Computed values

- La3InTe6 (Pnnm, orthorhombic): the study of doping limits (r²SCAN, against HSE06's band edges) n-type doping limit below the CBM -0.06 eV
- TlAgZn2S4 (I-42m, tetragonal), (1 0 2)-oriented surface: DFT-r2SCAN valence band maximum below the vacuum level 5.9 eV
- NaBaNdWO6 (F-43m): DFT-r2SCAN (remark: 4f moments left out) total magnetic moment per atom 0.0 μB/atom
- Ba2MnRuO6 (R-3m, rhombohedral): DFT-HSE06 V/N 13 Å3/atom
- HfZrO4 (P21), (111) surface: r²SCAN+rVV10 specific surface energy 1.6 J m⁻²
- In2MoO6 (P321, trigonal): r²SCAN+U+rVV10 V/N 12 Å3/atom
- Mg8In7WF40 (C2, monoclinic): DFT-r2SCAN V/N 13 Å3/atom
- ordered W0.75Mo0.25 (Fm-3m, cubic), (1 1 0)-oriented surface: DFT-r2SCAN E_vac − E_F 4.8 eV
- chalcopyrite CuAlS2 (I-42d, tetragonal): HSEsol total magnetic moment per atom 0.0 μB/atom
- MgAlCrS4 (Imma, orthorhombic), (2 1 1)-oriented surface: DFT-r2SCAN (remark: may be polar) specific surface energy 0.8 J m⁻²
- Nb3Sb2Te5 (I-43m, cubic), (1 1 0)-oriented surface: DFT-r2SCAN (remark: may be polar) specific surface energy 0.8 J m⁻²
- LiCu7 (Fm-3m, cubic): DFT-r2SCAN heat of formation 0.0 eV atom⁻¹
- CaCoOS (P6_3mc, hexagonal), (11-20)-oriented surface: r²SCAN+rVV10 specific surface energy 1.1 J m⁻²
- TlBrCl (Fmm2, orthorhombic), (0 1 1)-oriented surface: r²SCAN+rVV10 specific surface energy 0.2 J m⁻²
- Au2SiO3 (P2_12_12_1, orthorhombic): DFT-r2SCAN total magnetic moment per atom 0.0 μB/atom
- orthorhombic Bi2SiO5 (Cmc2_1, orthorhombic), substitutional calcium impurity at the bismuth site: r²SCAN, against HSE06's band edges E_C − E_D 3.33 eV, E_A − E_V 0.69 eV, deepest defect transition level, from the nearer of the VBM and CBM 0.69 eV